First-principles data

compound, case, theory, minimum interatomic distance between Cl of the adsorbed molecule and W of the substrate surface [Å], sum of the Bader net atomic charges over the adsorbed molecule [e]
clean W(110) surface, "trichloro(propyl)silane adsorbed, 1.13 nm² supercell", r²SCAN+rVV10, 2.72, -0.12